r2SCAN run on trigonal In4Zr5C4 (P-3m1) finished: ρ = 6.86 g/cm^3, ΔE vs. competing phases = 27 meV per atom, E_coh per atom = 5.98 eV/atom, density of states at the Fermi level = 0.23 per eV per atom
r2SCAN run on Al2GeO5 (P-1), (11-2) surface finished: E_surf = 1.57 J/m^2
r2SCAN+rVV10 run on hexagonal ReN2H (P63mc), (10-10) facet finished: vacuum work function = 4.19 eV
r2SCAN+rVV10 run on monoclinic TiLi2S3 (C2/m) finished: atomic volume = 16.2 Å3/atom